InGa2P2Sb [Cm], (010) surface, 4.1 Å film
functional: SCAN+rVV10
theoretical smallest direct gap: 1.913 eV

CaIr4Zn8 [I4/mmm]
functional: r2SCAN
formation energy: -0.35 eV/atom

SrIr5Zn7 [C2], gallium replacing zinc (Ga_Zn) (next to 4 Ir and 6 Zn), substitution level 1/14
functional: PBEsol
substitution energy: -0.41 eV

Ti2ZrMoSe8, freestanding sheet
functional: HSE06
density of states within about 0.4 eV of the Fermi level: 0.164 states/eV per atom
spin polarisation near the Fermi level: 69.77 %
largest spin moment on one atom: 1.801 μB

ScInN2 [Pmc21], (010)-oriented surface, 6.1-Å-thick slab
functional: HISS
theoretical band gap: 2.75 eV

LaTi15Ni8 [Imm2]
functional: HSE06
density of states within about 0.4 eV of the Fermi level: 0.845 states/eV per atom

Ba6RhSb2 [P31m], neutral Sb vacancy, 27-atom cell
functional: r2SCAN
density of states within about 0.4 eV of the Fermi level: 0.875 states/eV per atom

GaAlAsSb [R3m], (11-20) surface, 6.3 Å film
functional: HSE06
remark: doubtful: it includes the strain energy of another functional's geometry
surface energy: 0.64 J/m2

Pd3AgCu2 [P-3m1], (10-10) surface, 9.4 Å film
functional: r2SCAN+SOC
density of states within about 0.2 eV of the Fermi level: 0.533 states/eV per atom

Mo2SSe2Te [R3m], neutral sulfur-on-tellurium antisite (S_Te), 24-site supercell, all Δμ = 0 relative to the elemental phases
functional: MACE-MPA-0 (machine-learned potential)
remark: doubtful: it includes the strain energy of another functional's geometry
formation energy: -1.17 eV

K2TlPO4 [Imm2], (100)-oriented surface, 8.5-Å-thick slab
functional: PBEsol
ionization potential: 5.20 eV

Th3N4 [R-3m], neutral Th vacancy (4-fold site), 28-atom cell, N-rich
functional: r2SCAN
formation energy: 7.53 eV

KCuSe [P63/mmc], (11-20)-oriented surface, 4.1-Å-thick slab
functional: PBEsol
theoretical smallest direct gap: 1.768 eV

LiUO3 [R3c], Hg substituting for Li, 1 in 8
functional: r2SCAN
remark: doubtful
theoretical widest gap near the Fermi level: 0.947 eV

InGaO2 [R-3m], (11-20)-oriented surface, 4.5-Å-thick slab
functional: r2SCAN
surface energy: 1.39 J/m2

Cd2Si2PAs3 [C2]
functional: PET-MAD-S 1.6+D3(BJ) (machine-learned potential)
formation energy: -0.21 eV/atom